Simulation summary

We ran r2SCAN+U on Cu5V2O10 [P-3m1] and found that its energy lowering from the trial's own spin structure to the most stable one found, whether collinear or non-collinear is 0.0 meV per magnetic atom, its frozen-geometry noncollinear (NCL) energy gain is 0.7 meV per magnetic atom, its energy lowering from the most stable collinear to a non-collinear spin structure is 0.0 meV per magnetic atom, its energy lowering from the most stable planar or collinear to a non-coplanar spin structure is 0.0 meV per magnetic atom, its ΔE = E(FM) − E(lowest order, noncollinear included) is 17 meV per magnetic atom and its net magnetization after relaxing the spin orientations is 0.00 T.